Computed values

r²SCAN predicts that Ca8Zn6AlCd in Cmmm has a theoretical density of 3.529 g/cm^3, a mean NN distance of 3.169 angstrom and a mean distance d_avg of the 8 nearest atoms from the Al site of 3.203 angstrom.